formula & space group & system & theory & remark & result \\
\hline
Si(OEt)4 adsorbed on Si(111), with one Cl on each top Si atom & - & coverage 0.87 per nm², intact & RPBE-D3//r²SCAN+rVV10 & not checked against measurements & electronic adsorption energy ΔE_ads, exothermic negative -0.59 eV \\
chd adsorbed on Rh(111) precovered with 6.0 Cl per nm² & - & 1.01 nm² cell, chd: 1,3-cyclohexadiene & optB88-vdW//rev-vdW-DF2 & the same calculation in rev-vdW-DF2 missed its lab check on clean surfaces & adsorbate binding energy (negative = attractive) -1.22 eV; change in adsorption energy relative to the clean surface (positive = weaker binding) 1.09 eV \\
am-Ga2O3 & - & O atom (of those within 4 Å) whose 1s level changes most at an O vacancy (charge 0) & r²SCAN with half a core hole & such values missed their lab check; a learned potential made the glass; some sites include a lasting rearrangement of the glass & shift in the O K-edge absorption threshold from that of the same atom with no defect, average of 33 sites -0.41 eV; O K-edge absorption onset shift relative to the same atom without the defect, minimum over 33 sites -1.25 eV; displacement of the oxygen K-edge absorption threshold energy from the same atom's defect-free value, maximum over 33 sites 0.74 eV; 1σ scatter of the energy shift of the O K-edge XAS onset over 33 sites 0.45 eV; O K-edge NEXAFS onset shift from the defect-free reference at the same atom, averaged over 28 sites with 3 Ga nearest neighbors -0.37 eV \\
a-In-Zn-O (cation ratio In:Zn = 5:1) & - & O atom (bonded to 4 In; 3.38 Å from the defect) at an O vacancy (charge +2; the missing O was bonded to 4 In; nearest metals In at 2.3 Å, In at 2.7 Å, In at 2.7 Å, In at 2.8 Å and In at 3.4 Å) & LAK on r²SCAN geometries & such values missed their lab check; a learned potential made the glass & ¹⁷O quadrupole coupling constant (C_Q) 1.71 MHz \\
hydroxylated (101) surface of α-cristobalite SiO2, 4.9 OH nm⁻², all single silanols & - & reaction O-Co(iPr-amd)* + N2H4 → O-Co(NHNH2)* + HiPr-amd (co-reactant's ligand exchange; following O-H* + Co(iPr-amd)2 → O-Co(iPr-amd)* + HiPr-amd; the grafted Co is bonded to one O and one OH of the surface; iPr-amd = N,N'-diisopropylacetamidinato), 1.63 nm² cell & transition-state theory on HSE06-D3(BJ)//r²SCAN+rVV10 & r2SCAN+rVV10 missed its lab check on barriers; the products lie above the transition state; the reference surface isn't in its lowest form; the reference surface relaxed to a lower form & base-10 logarithm of the rate constant (s⁻¹) at 100 °C, with the adsorbed state as the initial state 8.5; base-10 logarithm of the rate constant (s⁻¹) at 200 °C, with the adsorbed state as the initial state 9.4; base-10 logarithm of the rate constant (s⁻¹) at 300 °C, with the adsorbed state as the initial state 10.0; base-10 logarithm of the rate constant (s⁻¹) at 400 °C, with the adsorbed state as the initial state 10.4 \\
α-quartz GeO2 & - & Y-for-Ge substitution (Y_Ge), charge +2, spin 3/2, about C1 symmetry, nucleus: Y with 7 O at 1.98 to 2.81 Å, part of the defect, 3.3 Å from the atom with the most spin & PBEsol on HSE06 geometries & a lower, rearranged state exists; a state with opposed spins is lower; the ground state is unsure & local spin population from Voronoi analysis -0.017 electrons \\
CoAl & Pm-3m & Ar_i diffusion, at the highest saddle for diffusion in three dimensions, Ar next to 3 Co and 2 Al & r²SCAN & run without spin, though r2SCAN would give the crystal moments & energy ħω of the lower of the two Ar modes transverse to the diffusion path (frozen lattice) 46 meV; ħω of Ar (stiffer of two modes perpendicular to the path, fixed host) 52 meV \\
Ga dangling bond (backed by two As and one O) with added Cl near the interface of Al2O3 on Ga-terminated GaAs(001) & - & 0.7 Å into the GaAs from interface 1, the upper cation-terminated (001) face of GaAs against Al2O3 & r²SCAN & one site in one model; shallow levels aren't counted; a lower structure may be missing; the passivant also bonds to other atoms & stable charge state across the GaAs band gap 0.00 e \\
hydroxylated m-HfO2(-111), OH_t = 2.3 nm⁻² and OH_br = 2.3 nm⁻² (t = terminal, br = bridging) & - & reaction O-H* + WF6 → O-WF5* + HF (first ligand exchange), 1.31 nm² cell & rev-vdW-DF2//r²SCAN+rVV10 & not checked against measurements; a surface atom is also pulled from its site; other bonds change too & overall reaction energy, from separated reactants to separated products -1.65 eV \\
AlH(CH3)2 adsorbed on Al/Cu-terminated θ-CuAl2(101) & - & - & rev-vdW-DF2 & - & adsorption-induced change in zero-point energy 0.04 eV; q_ads (Bader) -0.15 e; work function change upon adsorption at one adsorbate per 1.41 nm² 0.01 eV; ω_max of the adsorbate (harmonic) 2996 cm^-1 \\
(2×1) Ge(100) with one hydrogen atom chemisorbed on each atom of the surface dimers & - & etch step (*Ge)2(*GeH)Ge• + HCl(g) → (*Ge)2(*GeH)GeCl + H(g) (the dangling bond taking Cl from HCl), 1.28 nm² cell & r²SCAN+rVV10 & not checked against measurements & pre-reaction adsorption energy (negative = favorable) -0.23 eV; energy of the separated products relative to the separated reactants 0.79 eV; E(adsorbed products) − E(separated reactants) 0.76 eV; desorption energy E_des of the volatile product 0.02 eV \\
a-InGaZnO4 obtained at a quenching rate of 3 K ps⁻¹ & - & In atom (with a share of the trapped electrons; neighbours O at 2.12, 2.22, 2.27 and 2.33 Å; nearest metal In at 2.86 Å; 1.78 Å from the defect) at an O vacancy holding one H (charge -1; as H on metal; the missing O was bonded to 2 In and 1 Zn; nearest metals In at 1.8 Å, In at 1.9 Å, Zn at 2.2 Å, Ga at 3.3 Å and Zn at 3.5 Å) & r²SCAN & a learned potential made the glass; it may ionize in a larger cell; metals trap two of the electrons, and in HSE06 such forms are almost never as stable as charge +1 & change in s-orbital occupation in the atomic sphere relative to the same atom in the defect-free structure 0.13 \\